Calculated properties

La$_2$OSe$_2$ (space group P2$_1$/c) was studied in r2SCAN+rVV10, where its volume equals 24 Å³ per atom.